Simulation summary

compound & system & functional & bond-forming H···Cl distance [Å] & Mayer bond order of the developing hydrogen–chlorine bond \\
\hline
transition state of the gas-phase protolysis MoO2Cl2 + CH3C(O)OH → MoO2(CH3C(O)O)Cl + HCl & singlet-state reaction & ωB97X-D3(BJ) & 1.34 & 0.82 \\